* D022 VPt$_3$ (I4/mmm, tetragonal), In-on-vanadium substitution (In$_{V}$), 1 in 9: r²SCAN ΔE$_{sub}$ 0.89 eV
* Y2C3N6 (R-3c), Ti substituting for Y, 1 in 8: HSE (remark: doubtful: it includes the strain energy of another functional's geometry) ΔE$_{sub}$ 2.44 eV
* Heusler Co$_2$MnGa, Zn-on-Mn substitution (Zn$_{Mn}$), 1 in 8: GGA-PBEsol ΔE$_{sub}$ 0.40 eV
* Nb3Se4 (P63/m), Co substituting for Nb, 1 in 12: GGA-PBEsol ΔE$_{sub}$ 1.99 eV
* tetragonal ordered AlP$_{0.25}$As$_{0.75}$ (P$\bar{4}$m2, tetragonal), Be-on-Al substitution (Be$_{Al}$) (next to 4 As), 1 in 16: HSE (remark: doubtful: it includes the strain energy of another functional's geometry) ΔE$_{sub}$ 1.82 eV
* hexagonal La$_2$LuScO$_6$ (P$\bar{6}$m2, hexagonal), Cl-on-O substitution (Cl$_{O}$) (next to 3 Lu), 1 in 24: SOGGA (remark: doubtful: it includes the strain energy of another functional's geometry) ΔE$_{sub}$ 3.60 eV
* monoclinic ordered Hf$_{0.75}$Ti$_{0.25}$C (C2/m, monoclinic), Ta-on-Ti substitution (Ta$_{Ti}$), 1 in 6: BEEF-vdW (remark: doubtful: it includes the strain energy of another functional's geometry) ΔE$_{sub}$ -0.20 eV
* ZrWMo2S8 (P-6m2), Cr substituting for Mo, 1 in 6: HSE (remark: doubtful: it includes the strain energy of another functional's geometry) ΔE$_{sub}$ 2.28 eV